DFT results

formula	symmetry	case	method	remark	result
solution-phase equilibrium NO3⁻ + [Pd(H2O)4]²⁺ ⇌ [Pd(NO3)(H2O)3]⁺ + H2O (solvent: water)	-	ligand, in any protonation state: nitrate	ωB97M-V/SMD//B3LYP-D4 with 12 explicit outer waters	this method missed its lab check; the method's mean absolute error on like measurements is 1.8 log units; a structure keeps a stray imaginary mode	log10 K_assoc at T = 25 °C 1.0; standard reaction Gibbs energy at 25 °C -5.5 kJ mol⁻¹
fragmentation of Si(CH3)3(OC(CH3)(CHC(CH3)(O))) adsorbed on Mo(110) into the surface species Si(CH3)3 and 2,4-pentanedionate	-	acac: acetylacetonate	optB88-vdW//rev-vdW-DF2	the same calculation in rev-vdW-DF2 missed its lab check; it probably has a faster way to split	E_a from the adsorbed reactant 0.71 eV; transition-state energy relative to the gas-phase reactant -2.69 eV
acetylacetone (enol) adsorbed on fluorinated wurtzite ZnO(10-10), with 11.9 F per nm²	-	coverage 0.75 per nm², intact	r2SCAN+rVV10	the surface is metastable, as it has a lower form; at best metastable, as a reacted form is lower in r2SCAN+rVV10; a bond of the surface opens	shortest O-Zn bond length between adsorbate and surface 2.00 Å; maximum change in C–O bond length upon adsorption 0.032 Å; maximum change in O–H bond length upon adsorption -0.028 Å; largest C-C bond length change upon adsorption -0.024 Å
HfO2:Ti (Pca2₁, Ti on 6.25% of cation sites)	-	(001) film at -3% biaxial strain, one quasi-random Hf30Ti2O64 cell, uniform polarization reversal with the polar and spacer layers swapping roles	DFT-r2SCAN	not checked against measurements	energy barrier for polarization reversal 94.6 meV per formula unit; relative energy of the reversed state (initial state = 0, dopants not redistributed) 0.0 meV per formula unit; c-axis spontaneous polarization, half the polarization change on switching 63.2 μC/cm²
MnP-type RhSb	-	r2SCAN structure, axes b < a < c	r2SCAN + spin-orbit coupling + Boltzmann transport with a constant relaxation time	the same calculation in r2SCAN missed its lab check on Hall coefficients for a constant mean free path; the mean Hall coefficient's sign depends on the scattering that is assumed	ordinary R_H at 295 K (H ∥ a, low-field limit, negative if electron-like) 3.73 ×10⁻¹⁰ m³/C; ordinary Hall coefficient R_0 at 295 K in a weak field parallel to b (negative for electron-like carriers) -4.58 ×10⁻¹⁰ m³/C; ordinary weak-field Hall coefficient at 295 K with the field along the c axis (negative for electron-like carriers) 8.03 ×10⁻¹⁰ m³/C; low-field ordinary Hall constant at 295 K, averaged over field directions (positive if hole-like) 2.39 ×10⁻¹⁰ m³/C
monoclinic ZrO2	P21/c	F on O's site next to a vacancy of O, in its lowest form at each charge	DFT-HSE06	not checked against measurements	variation in defect formation energy with Fermi level at the top of the valence band, charge state -1, isotropic volume change of -1.5% 32 meV; variation in defect formation energy with Fermi level at the top of the valence band, charge state -1, isotropic volume change of +1.5% -19 meV; strain-induced shift in formation energy under -2% in-plane biaxial strain on (001), q = -1, E_F = E_VBM 233 meV; strain-induced shift in formation energy under +2% in-plane biaxial strain on (001), q = -1, E_F = E_VBM -232 meV; formation energy change ΔE_form at the VBM for defect charge -1 (uniaxial stress ∥ [100], -1% strain) 44 meV; formation energy change ΔE_form at the VBM for defect charge -1 (uniaxial stress ∥ [100], +1% strain) -51 meV
amorphous InGaZnO4	-	O atom (neighbours Ga at 1.88 Å (which has 4 O), Zn at 2.04 Å (4 O), Zn at 2.04 Å (5 O), In at 2.14 Å (5 O)), defect-free, quenched sample 6, 1 eV broadening, energy scale calibrated to ZnO's measured peak	r2SCAN with half a core hole	such values missed their lab check; a learned potential made the glass	X-ray absorption peak energy E_p (O K edge, 5th of 5 peaks) 544.5 eV
reaction Ru(PhEt)* → Ru* + PhEt* on Ru(0001)	-	PhEt: ethylbenzene	harmonic transition-state theory on rev-vdW-DF2	this method missed its lab check on barriers; DFT didn't follow the whole path	log10 k_f(200 °C) in s⁻¹ 4.3; log10 k_f(300 °C) in s⁻¹ 5.5; log10 k_f(400 °C) in s⁻¹ 6.4; log10(k_rev/s⁻¹) at 300 °C, per site at unit coverages 2.0